According to PET-MAD-S 1.6 (machine-learned potential), SnGe3 (space group P3m1) (+4.5% shear strain between [1-100] and [11-20]) has a softest optical mode frequency at q = 0 (negative if unstable) of 39.40 cm^-1.
According to mBJ, YBiAl2O6 (space group P-3m1) has a direction-averaged hole mass mh (harmonic mean) of 1.918 m_0.